{"compound": "an isolated pair of neutral W atoms", "system": "lowest electronic state found, the interaction energy over the bare nuclei's repulsion", "method": "scalar-relativistic r2SCAN", "remark": "not checked against measurements", "screening function φ(1 Å)": 0.00334}
{"compound": "two-atom system of uncharged P and Sr in free space", "system": "lowest electronic state found, the interaction energy over the bare nuclei's repulsion", "method": "scalar-relativistic r2SCAN", "remark": "not checked against measurements", "screening function φ(0.2 Å)": 0.258, "screening function φ(0.25 Å)": 0.198, "screening function φ(0.3 Å)": 0.155, "screening function φ(0.35 Å)": 0.124, "screening function φ(0.4 Å)": 0.102, "screening function φ(0.45 Å)": 0.0851}
{"compound": "an isolated pair of neutral O and Ti atoms", "system": "lowest electronic state found, the interaction energy over the bare nuclei's repulsion", "method": "scalar-relativistic r2SCAN", "remark": "not checked against measurements; r2SCAN's free Ti atom has a configuration that isn't the lowest in CCSD(T)", "screening function φ(1.3 Å)": -0.00180, "screening function φ(1.4 Å)": -0.00324}
{"compound": "two-atom system of uncharged Pd and Ag in free space", "system": "lowest electronic state found, the interaction energy over the bare nuclei's repulsion", "method": "scalar-relativistic r2SCAN", "remark": "not checked against measurements", "screening function φ(2.4 Å)": -0.000109}